First-principles data

| compound | system | theory | remark | result |
|---|---|---|---|---|
| bare cubic TaN(100), distorted | surface Ta atom (bonded to 5 N, and to O of the adsorbate; 0.7 Å below the adsorbate-free surface's top heavy atom; one of 2 alike) beside intact adsorbed Mo(CO)6, coverage 0.65 per nm² | PBEsol ΔSCF on r²SCAN+rVV10 geometries | its lab check passed, but had no case like this; the thin slab distorts; the surface is metastable, as it has a lower form; the slab is probably too thin, so it may be 0.4 eV off; its calibration, in a metal, may not carry over | binding energy of the Ta 4f7/2 photoemission line (zero at the Fermi level, calibrated using one measured line) 23.92 eV |
| SiO2(101) (α-cristobalite, single SiOH: 4.9 nm⁻²) | Ta atom (in C8H24N4Ta; bonded to 4 N, and to O of the surface) of the adsorbed product of the step O-H* + Ta(NMe2)5 → O-Ta(NMe2)4* + HNMe2, at a coverage of 0.61/nm² | r²SCAN ΔSCF on r²SCAN+rVV10 geometries | its lab check passed, but had no case like this; its calibration, in a metal, may not carry over; the product may have lower forms; less sure for a transition metal in a compound | tantalum 4f7/2 ionisation energy referred to the adsorbate-free surface's vacuum level after calibration against a single measured line 30.29 eV |
| uncovered (110) face of tantalum | surface Ta atom (bonded to H and 10 Ta, and to O of the adsorbate; level with the adsorbate-free surface's top heavy atom) beside reacted MeOH (split into CH3O (on Ta) and H (on Ta)), at a coverage of 0.81/nm² | r²SCAN ΔSCF on r²SCAN+rVV10 geometries | other products may be lower | binding energy of the Ta 4f7/2 photoemission line (zero at the Fermi level, calibrated using one measured line) 22.23 eV; ΔBE(Ta 4f7/2) vs. the substrate peak 0.67 eV; ΔBE_initial(Ta 4f7/2) vs. substrate peak 0.74 eV; final-state component of the Ta 4f7/2 CLS (referenced to the substrate line) -0.07 eV |
| hydroxylated alpha-phase Al2O3 (0001) with 15.3 × 10¹⁴ bridging OH groups per cm² | Ta atom (in Cl4Ta; bonded to 4 Cl, and to 3 O of the surface) of the adsorbed product of the step O-H* + TaCl5 → O-TaCl4* + HCl, at a coverage of 0.73/nm² | HSE06 ΔSCF on r²SCAN+rVV10 geometries | its lab check passed, but had no case like this; its calibration, in a metal, may not carry over; the product may have lower forms; less sure for a transition metal in a compound | tantalum 4f7/2 ionisation energy referred to the adsorbate-free surface's vacuum level after calibration against a single measured line 30.90 eV |
| bare amorphous InGaZnO4 | Ta atom (bonded to 5 Cl, and to O of the surface) of intact adsorbed TaCl5, coverage 0.86 per nm² | HSE06 ΔSCF on r²SCAN+rVV10 geometries | its lab check passed, but had no case like this; one small patch, and a learned potential made the glass; partly dissociated, with a bond stretched by over 18%; its calibration, in a metal, may not carry over; a bond of the surface opens; less sure, as electrons probably drifted into a level that the hole pulls down; less sure for a transition metal in a compound | tantalum 4f7/2 ionisation energy referred to the adsorbate-free surface's vacuum level after calibration against a single measured line 32.86 eV |